Calculations on the SrCuMnTe3(001) surface (P2_1/m, monoclinic) (9.0 Å film) with optPBE-vdW yield an electronic density of states near the Fermi level (within about 0.2 eV) of 0.473 states/eV per atom, a spin polarization P close to the Fermi level of 81.84 % and a largest local spin magnetic moment μ_spin of 3.929 μB.
With optB88-vdW, we obtain for a neutral vacant Mg site (Va_Mg) (site 3 of 3) in Ca6Mg5Al (C2/m, monoclinic) (24-atom cell) an electronic density of states near the Fermi level (within about 0.4 eV) of 0.745 states/eV per atom.
With GGA-PBEsol, we obtain for a Pb substitutional on Mg (Pb_Mg) (14-fold site) in Mg3La4Ge (P4/mmm, tetragonal) (1 in 12) a substitutional energy of -1.16 eV.
With r²SCAN+SOC, we obtain for Ca3Pt4Si2 (C2/m, monoclinic) an electronic density of states near the Fermi level (within about 0.4 eV) of 0.455 states/eV per atom.
Calculations on the (11-20) surface of HfZrNb2N4 (P3m1) (7.6 Å film) with HSE yield a calculated E_g of 0.00 eV.
With GGA-PBEsol, we obtain for neutral antisite Au on the Pd sublattice (Au_Pd) (site 3 of 3) in Pd2Au3Cu (C2/m, monoclinic) (36-atom cell) an electronic density of states near the Fermi level (within about 0.4 eV) of 0.424 states/eV per atom.
Calculations on neutral antisite Hf on the Al sublattice (Hf_Al) in Hf3Rh2NiInAl2 (Cm, monoclinic) (27-atom cell) with HSE yield an electronic density of states near the Fermi level (within about 0.4 eV) of 0.298 states/eV per atom.
With r²SCAN, we obtain for a neutral vacant Hf site (Va_Hf) (site 2 of 2) in Hf2InN (R3m, rhombohedral) (28-atom cell) an electronic density of states near the Fermi level (within about 0.4 eV) of 0.341 states/eV per atom.
Calculations on Pd3Bi (Pmma) with HSE yield a calculated E_g of 0.00 eV.
With HSE, we obtain for Br at a substitutional site (Br_Ge) (site 2 of 2) in 4H-germanium (P6_3/mmc, hexagonal) (1 in 32) (remark: doubtful: the cell, or its vacuum, may be too small for this result) a substitutional energy of 1.93 eV.
Calculations on a Ga substitutional on Sn (Ga_Sn) in Cu3Au-type Pt3Sn (1 in 8) with r²SCAN yield a substitutional energy of -0.32 eV.
With r²SCAN+rVV10, we obtain for a neutral Zr vacancy in Zr4FeCo (I422) (24-atom cell, from the pure elements) a ΔE_f of 3.09 eV.